Calculated properties

We ran HSE06 (relaxed in HSE06) on substitutional F at the O site in amorphous InGaZnO4 (O site with Zn–O = 1.91 Å and In–O = 2.09, 2.18, 2.27 Å before defect formation) (remark: a learned potential made the glass; not checked against measurements; one site in one model) and found that its reaction energy Er for occupying the vacant O site from ½F2 (charge state going from 0 to +1, electron chemical potential at the CBM, negative if downhill) is -3.82 eV and its reaction energy Er for occupying the vacant O site from ½F2 (charge state going from +2 to +1, electron chemical potential at the CBM, negative if downhill) is -5.19 eV.
We ran HSE06-D3(BJ)//r2SCAN+rVV10 with a ωB97M-V cluster correction on the reaction O-H* + SiH2(NHtBu)2 → O-SiH(NHtBu)2* + H2 (first ligand exchange) on a-SiO2 at a surface coverage of 4.1 OH/nm² (periodic cell with a 1.45 nm² cross section) (remark: not checked against measurements; one patch of a glass that a learned potential made) and found that its adsorption energy E_ads of the reactant (negative = exothermic) is -1.37 eV, its E_rxn (non-interacting reactants to non-interacting products) is -2.05 eV, its pre-desorption reaction energy E_rxn (vs. separated reactants) is -2.12 eV and its energy cost of releasing the product molecule from the surface into the gas phase is 0.08 eV.
When the acid dissociation [Ge(OH)2(H2O)] ⇌ [Ge(OH)3]⁻ + H⁺ in water is calculated with LC-ωPBE-D3(BJ)/SMD//B3LYP-D4 with no outer waters and a literature proton hydration energy (remark: the same calculation in ωB97M-V/SMD missed its lab check; the method's mean absolute error on like measurements is 4.1 log units), the −log Ka at 25 °C is 7.1.
We ran r2SCAN+rVV10//rev-vdW-DF2 on the migration of one CH3CH(CH2)CH3 group from surface-bound Al(CH3CH(CH2)CH3)3Cl to surface-bound Ta(CH3)3Cl to produce Al(CH3CH(CH2)CH3)2Cl* and Ta(CH3CH(CH2)CH3)(CH3)3Cl* on the Al-terminated Al3Ta(110) slab (remark: the same calculation in rev-vdW-DF2 missed its lab check) and found that its activation energy relative to the separately adsorbed reactants is 2.52 eV.
We ran rev-vdW-DF2//r2SCAN+rVV10 on amorphous HfO2 with 6.7 × 10¹⁴ OH cm⁻² originally, after conversion of 1.7 × 10¹⁴ cm⁻² of them to F (lateral cell area of 1.20 nm²) (remark: one patch of a glass that a learned potential made) and found that its vacuum level offset between the modified and unmodified surfaces (modified minus unmodified), referenced to the bulk-like region of the slab is 0.45 eV.
We ran rev-vdW-DF2 on the reaction Ru(acac)2(CO)2(g) → Ru(s) + 3 C2H2(g) + 6 CO(g) + 4 H2(g) (acac: acetylacetonate) (remark: this method missed its lab check, putting depositions too far uphill) and found that its ΔEel for the reaction is 15.61 eV, its free energy change of the reaction at 200 °C, 1 bar of each gas is 5.59 eV, its free energy change of the reaction at 300 °C, 1 bar of each gas is 3.83 eV and its free energy change of the reaction at 400 °C, 1 bar of each gas is 2.06 eV.
We ran ωB97X-D3(BJ) on gaseous Ga(NEtMe)3 (name: tris(ethylmethylamido)gallium) and found that its Hirshfeld charge of the gallium atom is 0.54 e and its Hirshfeld charge on each ethylmethylamido ligand is -0.18 e.
When the S-doped Σ9 (114)[1-10] symmetric tilt grain boundary in bcc Mo (interstitial impurity, 2.37 impurity atoms per nm²) is calculated with PBEsol + Landauer transport (remark: the same calculation in r2SCAN missed its lab check on pure metals' clean boundaries; may not be converged), the added area-specific resistance vs. the undoped boundary is 0.135 fΩ m², the Sharvin-corrected specific resistance is 0.974 fΩ m², the average reflection probability R is 55.2 % and the Landauer–Büttiker conductance per unit area is 0.5670 ×10¹⁵ S/m².